DFT results

Y2NbIr4Si3 (space group P-4m2), Al-on-Si substitution (5-fold site), substituted fraction x = 1/12 by r²SCAN => ΔE_sub 0.62 eV
MgCd2Zn3Te6 (space group Pm), Hg substituting for Zn (site 3 of 3), 1 in 12 by GGA-PBEsol => ΔE_sub 0.43 eV
ZrIBr2 (space group Cmcm), Se-on-Br substitution, substituted fraction x = 1/16 by HSE06+D3(BJ) => ΔE_sub 0.32 eV
Hf2ZrS4Se2 (space group P3m1), Sb-on-Se substitution (next to 3 Hf), substituted fraction x = 1/8 by HSE06+D3(BJ) => ΔE_sub 2.91 eV
Li2BaCd2Ge2 (space group R-3m), Ga-on-Ge substitution, substituted fraction x = 1/8 by DFT-LDA (remark: doubtful: it includes the strain energy of another functional's geometry) => ΔE_sub 0.53 eV
ZnIn2S2Se2 (space group P1), P substituting for Se (site 2 of 2), 1 in 10 by r²SCAN => ΔE_sub 1.94 eV
PtN2 (space group Pa-3), Te-on-Pt substitution, substituted fraction x = 1/8 by r²SCAN (remark: doubtful) => ΔE_sub 4.27 eV
L12 TiPd3, W-on-Ti substitution, substituted fraction x = 1/8 by PET-OMat-S (machine-learned potential) => ΔE_sub 2.99 eV
Ti4GaGeN2 (space group P-6m2), Pb-on-Ga substitution, substituted fraction x = 1/4 by r2SCAN+rVV10+SOC (remark: doubtful) => ΔE_sub 1.21 eV
Zr3Al2 (space group P42/mnm), Hf-on-Zr substitution (site 2 of 3), substituted fraction x = 1/24 by r²SCAN => ΔE_sub 0.16 eV
BaAg2SnS3Se (space group P1), P substituting for Se, 1 in 4 by GGA-PBEsol => ΔE_sub 1.28 eV
As2Se3 (space group C2/m), B-on-As substitution (6-fold site), substituted fraction x = 1/12 by HSE (remark: doubtful: it includes the strain energy of another functional's geometry) => ΔE_sub 0.68 eV
SrTi4O8 (space group R-3m), Y-on-Sr substitution, substituted fraction x = 1/4 by r²SCAN => ΔE_sub 0.00 eV
CaPd12Sn3 (space group P4/mmm), Pb-on-Sn substitution (site 2 of 2), substituted fraction x = 1/6 by r²SCAN => ΔE_sub 0.73 eV
SrCaNi4Sn2 (space group P-6m2), Sb-on-Sn substitution, substituted fraction x = 1/8 by r²SCAN => ΔE_sub -0.50 eV
ScHfP2 (space group I41/amd), Mo-on-Hf substitution, substituted fraction x = 1/8 by r2SCAN+SOC => ΔE_sub 2.92 eV
TaW3S3Se5 (space group P1), Re-on-W substitution (next to 1 S and 5 Se), substituted fraction x = 1/6 by DFT-LDA (remark: doubtful: it includes the strain energy of another functional's geometry) => ΔE_sub 0.84 eV
rhombohedral LaCuO3, Bi-on-Cu substitution, substituted fraction x = 1/8 by optB88-vdW (remark: doubtful: it includes the strain energy of another functional's geometry) => ΔE_sub 0.95 eV
HfZrIr4Zn2 (space group P4/mmm), Ti-on-Zr substitution, substituted fraction x = 1/4 by r²SCAN => ΔE_sub -0.16 eV
ordered In0.25Ga0.75Se (space group Pmm2), P-on-Se substitution (site 2 of 4), substituted fraction x = 1/16 by N12 (remark: doubtful: it includes the strain energy of another functional's geometry) => ΔE_sub 1.61 eV
Sr2SiS4 (space group P21/m), I-on-S substitution (site 2 of 3), substituted fraction x = 1/16 by r²SCAN => ΔE_sub 1.74 eV
Pb3O4 (space group P42/mbc), Cr-on-Pb substitution (6-fold site), substituted fraction x = 1/12 by r2SCAN+rVV10 => ΔE_sub -2.94 eV
fergusonite GdTaO4 (space group C2/c), Ir-on-Ta substitution, substituted fraction x = 1/4 by GGA-PBEsol => ΔE_sub 9.18 eV
Hg2ZnSTe2 (space group I-4m2), Se-on-S substitution, substituted fraction x = 1/5 by r2SCAN+D4 => ΔE_sub -0.02 eV
HfRu3C (space group Pm-3m), Sc-on-Hf substitution, substituted fraction x = 1/8 by HSE (remark: doubtful: it includes the strain energy of another functional's geometry) => ΔE_sub 0.11 eV
Pb3Sn2HgTe6 (space group Pm), As-on-Te substitution (next to 5 Pb and 1 Sn), substituted fraction x = 1/12 by DFT-LDA (remark: doubtful: it includes the strain energy of another functional's geometry) => ΔE_sub 0.80 eV
beta-As2Te3 (space group R-3m), Nb substituting for Te (6-fold site), 1 in 21 by r2SCAN+rVV10 (remark: doubtful: it includes the strain energy of another functional's geometry) => ΔE_sub 0.90 eV
W4SSe6Te (space group P3m1), Br-on-Te substitution, substituted fraction x = 1/4 by r2SCAN+D3(BJ) => ΔE_sub 0.19 eV
Ga2Al3N3P2 (space group R3m), Si-on-P substitution (next to 1 Al and 3 Ga), substituted fraction x = 1/8 by HSE (remark: doubtful: it includes the strain energy of another functional's geometry) => ΔE_sub 1.91 eV
rhombohedral BiFeO3, Mn-on-Fe substitution, substituted fraction x = 1/6 by DFT-LDA (remark: doubtful: it includes the strain energy of another functional's geometry) => ΔE_sub -0.87 eV
InTe (space group C2/m), Sn-on-In substitution (site 2 of 3), substituted fraction x = 1/18 by HSE06+D3(BJ) (remark: doubtful) => ΔE_sub 0.98 eV
Ca2SnO4 (space group Pbam), Re-on-Sn substitution, substituted fraction x = 1/4 by MS1 (remark: doubtful: it includes the strain energy of another functional's geometry) => ΔE_sub 2.32 eV